DFT results

tetragonal ordered AlP0.2As0.8 (100) surface [I-4], 4.5 Å thin film / LDA / calculated direct band gap: 0.699 eV
tetragonal SrLaGaO4 [I4mm] / GGA-PBEsol / calculated direct band gap: 3.493 eV
ilmenite-type ZnTiO3 (0001) surface, 4.7 Å thin film / TPSS / calculated direct band gap: 3.263 eV; vs experiment: bulk ZnTiO3 (R-3): band gap = 3.1 eV
orthorhombic Ga3NAs2 (100) surface [Imm2], 3.7 Å thin film / r²SCAN+D4 / calculated direct band gap: 2.453 eV